r²SCAN run on Hf3Si5C8 (P3m1) finished: density ρ = 6.464 g/cc, ⟨dNN⟩ = 1.934 Å, a-axis lattice constant = 3.255 Å, cell length c = 21.62 Å, average of the 4 shortest interatomic distances from the Hf site = 2.112 Å
r²SCAN run on Sr4H5F3 (P-43m) finished: density ρ = 3.466 g/cc, ⟨dNN⟩ = 2.517 Å, a-axis lattice constant = 5.825 Å, mean interatomic distance between fluorine and its 4 nearest neighbouring atoms = 2.517 Å, mean interatomic distance between hydrogen and its 4 nearest neighbouring atoms = 2.525 Å
r²SCAN run on Ta2CuPdAl2 (C2/m) finished: density ρ = 10.88 g/cc, ⟨dNN⟩ = 2.631 Å, a-axis lattice constant = 8.598 Å, b = 5.108 Å, cell length c = 4.986 Å, β (conventional cell) = 125.2 degrees
r²SCAN run on Hf3TaIn8 (I4/mmm) finished: density ρ = 9.914 g/cc, ⟨dNN⟩ = 2.932 Å, a-axis lattice constant = 6.120 Å, cell length c = 14.62 Å, mean interatomic distance between hafnium and its 12 nearest neighbouring atoms = 3.090 Å, mean interatomic distance between tantalum and its 12 nearest neighbouring atoms = 3.081 Å
r²SCAN run on Mg2Cu3As (R-3m) finished: density ρ = 5.877 g/cc, ⟨dNN⟩ = 2.638 Å, a-axis lattice constant = 5.026 Å, cell length c = 12.18 Å, average of the 12 shortest interatomic distances from the Cu site = 2.719 Å
r²SCAN run on Zr6C (P-31m) finished: density ρ = 6.237 g/cc, ⟨dNN⟩ = 2.280 Å, a-axis lattice constant = 5.717 Å, cell length c = 5.261 Å, mean nearest-neighbour distance of Zr = 2.280 Å
r²SCAN run on MoVIr2 (P4/mmm) finished: density ρ = 15.54 g/cc, ⟨dNN⟩ = 2.680 Å, a-axis lattice constant = 2.741 Å, cell length c = 7.558 Å, average of the 12 shortest interatomic distances from the Mo site = 2.750 Å
r²SCAN run on In4N3As (Pmm2) finished: density ρ = 6.585 g/cc, ⟨dNN⟩ = 2.234 Å, a-axis lattice constant = 3.694 Å, b = 7.533 Å, cell length c = 5.222 Å, first-shell ⟨d⟩ at the In site = 2.200 Å
PBEsol run on LaPdPb (P63mc) finished: density ρ = 10.24 g/cc, ⟨dNN⟩ = 2.964 Å, a-axis lattice constant = 4.834 Å, cell length c = 7.250 Å, average of the 7 shortest interatomic distances from the Pd site = 3.092 Å
r²SCAN run on HfTaGe (Ima2) finished: density ρ = 13.41 g/cc, ⟨dNN⟩ = 2.698 Å, a-axis lattice constant = 5.254 Å, b = 6.390 Å, cell length c = 6.372 Å, average of the 10 shortest interatomic distances from the Ge site = 2.718 Å
r²SCAN run on LuSbO4 (P21/c) finished: density ρ = 7.875 g/cc, ⟨dNN⟩ = 2.004 Å, a-axis lattice constant = 5.814 Å, b = 4.859 Å, cell length c = 5.726 Å, β (conventional cell) = 109.9 degrees
r²SCAN run on BaAg2Ga2 (I4/mmm) finished: density ρ = 6.977 g/cc, ⟨dNN⟩ = 2.800 Å, a-axis lattice constant = 4.861 Å, cell length c = 9.921 Å, average of the 5 shortest interatomic distances from the Ga site = 2.680 Å
HSE06 run on K3MgCoBiO6 (C2) finished: density ρ = 5.137 g/cc, ⟨dNN⟩ = 2.267 Å, a-axis lattice constant = 5.572 Å, b = 9.666 Å, cell length c = 6.342 Å, β (conventional cell) = 106.9 degrees
r²SCAN run on AgAl4Si (I41/amd) finished: density ρ = 3.694 g/cc, ⟨dNN⟩ = 2.608 Å, a-axis lattice constant = 6.040 Å, cell length c = 12.02 Å, average of the 8 shortest interatomic distances from the Ag site = 2.615 Å
r²SCAN run on ScPtSn (F-43m) finished: density ρ = 9.184 g/cc, ⟨dNN⟩ = 2.762 Å, a-axis lattice constant = 6.378 Å, average of the 4 shortest interatomic distances from the Sc site = 2.762 Å
r²SCAN+D3(BJ) run on ordered Ti0.5Hf0.5S2 (P-6m2) finished: density ρ = 4.712 g/cc, ⟨dNN⟩ = 2.501 Å, a-axis lattice constant = 3.436 Å, cell length c = 12.22 Å, average of the 6 shortest interatomic distances from the Ti site = 2.469 Å
r²SCAN run on NiPd5Ag2 (P2/m) finished: density ρ = 11.10 g/cc, ⟨dNN⟩ = 2.691 Å, a-axis lattice constant = 4.794 Å, b = 2.795 Å, cell length c = 9.169 Å, β (conventional cell) = 100.9 degrees
r²SCAN run on WRuCu2 (Amm2) finished: density ρ = 12.99 g/cc, ⟨dNN⟩ = 2.541 Å, a-axis lattice constant = 4.284 Å, b = 5.444 Å, cell length c = 9.034 Å, average of the 12 shortest interatomic distances from the Cu site = 2.651 Å
r²SCAN run on TiNb5Fe4Pd2 (I4/mmm) finished: density ρ = 9.052 g/cc, ⟨dNN⟩ = 2.628 Å, a-axis lattice constant = 4.067 Å, cell length c = 21.04 Å, mean interatomic distance between titanium and its 8 nearest neighbouring atoms = 2.511 Å, mean interatomic distance between niobium and its 8 nearest neighbouring atoms = 2.724 Å
r²SCAN run on Y2SbTe (P4/mmm) finished: density ρ = 6.002 g/cc, ⟨dNN⟩ = 3.090 Å, a-axis lattice constant = 4.373 Å, cell length c = 6.180 Å, average of the 6 shortest interatomic distances from the Y site = 3.092 Å
r²SCAN run on Ta2TiMoP4 (P3m1) finished: density ρ = 8.516 g/cc, ⟨dNN⟩ = 2.493 Å, a-axis lattice constant = 3.284 Å, cell length c = 13.14 Å, average of the 6 shortest interatomic distances from the Ti site = 2.522 Å
HSE06 run on Mg5CdTeS2Se3 (Pmm2) finished: density ρ = 4.392 g/cc, ⟨dNN⟩ = 2.677 Å, a-axis lattice constant = 3.879 Å, b = 5.520 Å, cell length c = 11.70 Å, mean interatomic distance between sulfur and its 6 nearest neighbouring atoms = 2.687 Å
r²SCAN run on LiTiRhPb (F-43m) finished: density ρ = 9.438 g/cc, ⟨dNN⟩ = 2.752 Å, a-axis lattice constant = 6.356 Å, average of the 8 shortest interatomic distances from the Ti site = 2.752 Å
r²SCAN run on Hf8Co2MgAg (I4/mmm) finished: density ρ = 11.89 g/cc, ⟨dNN⟩ = 2.913 Å, a-axis lattice constant = 4.482 Å, cell length c = 23.33 Å, mean interatomic distance between silver and its 12 nearest neighbouring atoms = 3.119 Å, mean interatomic distance between magnesium and its 12 nearest neighbouring atoms = 3.119 Å
HSE06 run on Cs2MoOBr5 (I4mm) finished: density ρ = 3.953 g/cc, ⟨dNN⟩ = 2.668 Å, a-axis lattice constant = 7.742 Å, cell length c = 10.90 Å, first-shell ⟨d⟩ at the Br site = 2.595 Å
HSE06 run on Zn6SeSTe4 (I222) finished: density ρ = 5.891 g/cc, ⟨dNN⟩ = 2.564 Å, a-axis lattice constant = 4.256 Å, b = 7.111 Å, cell length c = 18.88 Å, first-shell ⟨d⟩ at the Zn site = 2.584 Å
r²SCAN+rVV10 run on TiZrSSe3 (P3m1) finished: density ρ = 4.869 g/cc, ⟨dNN⟩ = 2.581 Å, a-axis lattice constant = 3.646 Å, cell length c = 12.09 Å, average of the 6 shortest interatomic distances from the Zr site = 2.612 Å
HSE06+D3 run on B2Se2ClF (Amm2) finished: density ρ = 2.626 g/cc, ⟨dNN⟩ = 1.661 Å, a-axis lattice constant = 7.362 Å, b = 6.344 Å, cell length c = 12.68 Å, mean nearest-neighbour distance of F = 1.313 Å
PBEsol run on Au5Ge (P-1) finished: density ρ = 17.05 g/cc, ⟨dNN⟩ = 2.846 Å, mean interatomic distance between germanium and its 12 nearest neighbouring atoms = 2.893 Å
r²SCAN run on Hf3MoC2Si2 (P3m1) finished: density ρ = 10.05 g/cc, ⟨dNN⟩ = 2.349 Å, a-axis lattice constant = 3.245 Å, cell length c = 12.89 Å, average of the 3 shortest interatomic distances from the Mo site = 2.181 Å
r²SCAN+rVV10 run on Ni4BiP3Te4 (P3m1) finished: density ρ = 7.315 g/cc, ⟨dNN⟩ = 2.390 Å, a-axis lattice constant = 7.353 Å, cell length c = 5.076 Å, mean interatomic distance between phosphorus and its 3 nearest neighbouring atoms = 2.276 Å, mean interatomic distance between bismuth and its 3 nearest neighbouring atoms = 2.672 Å
r²SCAN run on TiBiTe2 (P-6m2) finished: density ρ = 7.136 g/cc, ⟨dNN⟩ = 2.864 Å, a-axis lattice constant = 3.762 Å, cell length c = 9.721 Å, average of the 3 shortest interatomic distances from the Te site = 2.773 Å